First-principles data

OH-terminated amorphous SiO2 (4.1 OH nm⁻²), GaCl3 adsorbed, 1.45 nm² supercell, gas pressure 10 Pa
functional: transition-state theory on optB88-vdW//r²SCAN+rVV10
remark: not checked against measurements; one patch of a glass that a learned potential made; the slab has a lower form
log10 of the equilibrium fractional coverage by the intact molecule at 250 °C, ignoring reactions: -1.5